{"compound": "Ag3BiCd2O6", "space_group": "C2/m", "system": "Fe on Bi's site, in equilibrium with the phases into which the crystal would decompose", "method": "r²SCAN with HSE06 band edges", "formation energy (E_F = E_g/2) [eV]": 0.84}
{"compound": "Ba3InRu2O9", "space_group": "P63/mmc", "system": "neutral Ru vacancy, Ru-rich", "method": "r²SCAN", "remark": "ends as In on Ru's site beside a vacancy of In", "change in total magnetization [Bohr magnetons]": 2}